First-principles data

At the HSE06 (partly with r2SCAN force constants) + T-matrix and Boltzmann transport level, an yttrium substitutional on silicon in 4H-silicon carbide (4H, Si(k) site, q = -1, defect concentration 1×10²⁰ cm⁻³, free-carrier scattering neglected, directionally averaged) (remark: the same calculation in r2SCAN missed its lab check on dopants that give free carriers; from a small supercell, whose images affect the defect strongly) shows a LTC at 300 K with the defect modelled solely by its mass difference ΔM of 212 W/(m·K).